First-principles data

HSE predicts that BaCd4La (F-43m) has a calculated bandgap of 0.00 eV.
RPA@r2SCAN predicts that NbRuAs (F-43m) has a heat of formation of -0.53 eV/atom.
GGA-PBEsol predicts that TaV4CN4 (P3m1) has a heat of formation of -1.10 eV/atom.
HSE gives CaZn5Te6 (P-31m) (remark: doubtful: the cell and its end members may not have kept one structure) a mixing energy relative to CaTe and ZnTe in the P63/mmc structure of 39.82 meV atom⁻¹.
WC predicts that RhPdCuAl (F4̄3m, no. 216) ((111) in-plane biaxial strain of +1%) has a density of electronic states g(E) within roughly 0.2 eV on either side of the Fermi level of 0.283 states/eV per atom and a mean Fermi speed of 6.207 10⁵ m/s.
PBEsol+D3 gives LiLaTe₂ (R3̄m, no. 166) (remark: without LO-TO splitting) an ω_max(Γ) of 240 cm^-1.
r²SCAN predicts that Zn₂HgPI₃ (Pm, no. 6) has a lowest optical phonon frequency at Γ (imaginary shown as negative) of 27.04 cm^-1.
HSE predicts that K₂ScBiTe₄ (P2/m, no. 10) has a hole effective mass (harmonic mean over directions) of 0.695 m_e.
PET-OMAD-S (machine-learned potential) gives Ag₃In₂GaO₆ (C2/m, no. 12) a bulk modulus B of 128 GPa.
GGA-PBEsol predicts that BSi2As (I-42d) has an average volume per atom of 16.1 A^3/atom.
PBEsol+DMFT predicts that MnPt₅ (Cmmm, no. 65) ((010) in-plane biaxial strain of -2%) has a highest long-lived on-site d-electron moment in the paramagnetic (PM) phase of 3.994 μB and a largest instantaneous d-electron local moment of 4.097 μB.
DFT-LDA predicts that MgCd3S2Te2 (Amm2) has a conduction-band effective mass of 0.09 m_e.
PBEsol+DMFT predicts that YNiHgGe₂ (I4̄m2, no. 119) ((001) in-plane biaxial strain of +1.5%) has a highest long-lived on-site d-electron moment in the paramagnetic (PM) phase of 0.037 μB, a largest instantaneous d-electron local moment of 0.948 μB and a ratio of the quasiparticle effective mass to the band mass of 1.157.
r²SCAN predicts that Rb₂CaThSe₄ (P2/m, no. 10) has an average volume per atom of 32.6 A^3/atom.
GFN1-xTB (tight binding) predicts that ordered GaP₀.₅As₀.₂₅Sb₀.₂₅ (P3m1, no. 156) (remark: without LO-TO splitting) has an ω_max(Γ) of 321 cm^-1.
GGA-PBEsol predicts that LaMoN₃ (Pmc2₁, no. 26) (-1.6% [010] uniaxial strain) has a calculated minimum direct band gap of 0.939 eV.
DD-r2SCANH gives BiSeCl (Cmc2₁, no. 36) a calculated bandgap of 2.23 eV.
GGA-PBEsol predicts that ordered Sn₀.₃Ge₀.₇ (R3m, no. 160) (remark: without LO-TO splitting) has an ω_max(Γ) of 260 cm^-1.
HSE predicts that MgPt₂Si (I4/mmm, no. 139) has a heat of formation of -0.69 eV/atom.
GGA-PBEsol predicts that Na2TaBiO6 (R3) (+0.8% biaxial strain in the (10-10) plane) has a lowest optical phonon frequency at Γ (imaginary shown as negative) of 53.72 cm^-1, a ⟨ε∞⟩ of 6.070 and a n_avg (long-wavelength limit, mean over directions) of 2.464.
r²SCAN gives RbLiZnO₂ (P3m1, no. 156) a volumetric mass density of 4.680 g/cm3, an average nearest-neighbor distance ⟨dNN⟩ of 2.148 Å, a cell length a of 3.392 Å, a lattice constant c of 6.757 Å and a mean distance d_avg of the 18 nearest atoms from the Rb site of 3.171 Å.
r²SCAN gives ordered MgSi₀.₅Ge₀.₅Sb₂ (I4̄, no. 82) a hole effective mass (harmonic mean over directions) of 0.170 m_e, a Γ-point frequency of the computational cell's topmost phonon branch of 331.2 cm^-1 and a mixing energy relative to MgGeSb₂ and MgSiSb₂ in the I4̄2d structure of -0.421 meV atom⁻¹.
TM predicts that Na₂LiTaS₄ (P4̄2m, no. 111) has a heat of formation of -1.13 eV/atom.
rVV10 gives MgSnGe₂O₆ (R3, no. 146) (remark: without LO-TO splitting) an ω_max(Γ) of 591 cm^-1.
vdW-DF-cx predicts that Zr₂Sn₂PtS₁₀ (P3̄m1, no. 164) has an average volume per atom of 21.4 A^3/atom.
GGA-PBEsol gives NiCu₃ (Pm3̄m, no. 221) a lowest optical phonon frequency at Γ (imaginary shown as negative) of 186.5 cm^-1.
DFT-LDA gives ordered In₀.₇₅Al₀.₂₅P₀.₇₅As₀.₂₅ (Amm2, no. 38) ((010) in-plane biaxial strain of -2.4%) a calculated minimum direct band gap of 0.675 eV.
GGA-PBEsol gives In₂AlAsSb₂ (I4̄m2, no. 119) ((001) in-plane biaxial strain of +3%) an average volume per atom of 31.4 A^3/atom.
PET-OMat-S (machine-learned potential) predicts that In₂GaNSb₂ (P4̄m2, no. 115) (remark: without LO-TO splitting) has an ω_max(Γ) of 361 cm^-1.
PET-MAD-S 1.6 (machine-learned potential) predicts that ordered In₂As₀.₅P₀.₅Bi (I4̄, no. 82) has a lowest optical phonon frequency at Γ (imaginary shown as negative) of 37.34 cm^-1.
r2SCAN+D4 gives Li₂CaOSe (P4/mmm, no. 123) a conduction-band effective mass of 0.40 m_e.
r²SCAN predicts that Rh₃CuAl₄ (P4/mmm, no. 123) has a heat of formation of -0.94 eV/atom.